DFT results

Within LAK with a full core hole on r2SCAN geometries, an O atom (of a hydroxyl; neighbours Ga at 1.92 Å (which has 4 O), Zn at 1.96 Å (4 O), Zn at 2.39 Å (5 O); H at 0.974 Å; 0.97 Å from the defect) at interstitial H (charge +1; as a hydroxyl; nearest metals Zn at 2.3 Å, Ga at 2.4 Å, Zn at 2.8 Å, Zn at 2.9 Å and Zn at 3.1 Å) in amorphous InGaZnO4 of low density (5.53 g/cm³) (1 eV broadening, energy scale calibrated to ZnO's measured peak) (remark: such values missed their lab check; a learned potential made the glass) is found to have a X-ray absorption onset E_onset at the O K edge (0.25 Mb criterion) of 534.02 eV, an O K-edge XAS intensity-weighted average energy (IWAE, 528–548 eV) of 539.44 eV, an energy of the 1st of 2 peaks in the oxygen K-edge X-ray absorption spectrum of 536.2 eV and an energy position of oxygen K-edge XANES peak 2 of 2 of 539.6 eV.